DFT results

HSE06 predicts that SrLa2MnAl2O9 (I4/mmm) has an E_f of -3.05 eV/atom.
PBEsol+DMFT at 600 K with a fixed double counting, paramagnetic predicts that hexagonal MoRu7 intermetallic (P-6m2, hexagonal) has a DMFT bandgap Eg in the PM phase of 0.0 eV, a mass enhancement m*/m from DFT+DMFT of 1.15, a DMFT Sommerfeld coefficient per mole of formula units of 17.0 mJ/(mol K²), a maximum root-mean-square z component of the instantaneous local moment in DMFT of 1.77 Bohr magnetons and a DMFT long-time local moment along one axis in the paramagnetic state, maximum over sites of 0.09 Bohr magnetons.
r²SCAN+rVV10 predicts that hexagonal Ge5OSe4 (P63/mmc, hexagonal) has a magnetic moment of 0.00 μB/atom.
r2SCAN gives ScMn2Ir3Si3 (Pnma) a magnetic moment of 0.84 μB/atom.